DFT results

With r2SCAN + T-matrix and Boltzmann transport, we obtain for the P$_\text{i}$ defect in 4H-SiC (polytype 4H, defect charge +1, excl. free-carrier scattering, directional avg.) (remark: this method missed its lab check on dopants that give free carriers; the defect's scattering is probably a little low) a lattice thermal conductivity at 300 K (1e17 defects/cm³) of 427 W/(m K), a lattice thermal conductivity at 300 K (1e18 defects/cm³) of 409 W/(m K), a lattice thermal conductivity at 300 K (1e19 defects/cm³) of 314 W/(m K) and a lattice thermal conductivity at 300 K (1e20 defects/cm³) of 157 W/(m K). With HSE06-D3(BJ)//r2SCAN+rVV10, we obtain for the reaction Hf* + 4 CF3COOH(g) → Hf vacancy holding 4 H + Hf(CF3COO)4(g) at a top Hf atom (originally bonded to 6 O) on clean m-HfO$_2$($\bar{1}$11) (periodic surface cell, 1.31 nm² in area) (remark: r2SCAN+rVV10 missed its lab check on which materials etch) an overall reaction energy per atom removed of -1.35 eV.